r²SCAN gives a defect pair of molybdenum-site rhenium and sulfur-site nitrogen (Re<sub>Mo</sub>–N<sub>S</sub>) in molybdenite (molybdenum disulfide) (space group #194) (2H polytype, at the measured lattice, charge 0, atom: N with 1 Re at 2.02 Å and 2 Mo at 2.03 Å, part of the defect) a net Bader charge on N in the ground state of -1.08 e.